Ti at the Cu(111)/β-Si$_3$N$_4$(0001) coincidence interface, one solute atom per 0.50 nm², matched at 9:1 surface cells, rotated by 0°, Si3N4 strained by -0.3% and -0.3% by PBEsol (remark: the same calculation in r2SCAN missed its lab check; an idealized interface, with no sites tried inside the Si3N4; the conductor would break within itself first; the fracture surfaces are metastable; includes a transfer of charge that parted faces wouldn't have) => Rice-Wang change in the work of separation per solute atom (negative if embrittling) (solute on the Si3N4 fracture surface) -0.93 eV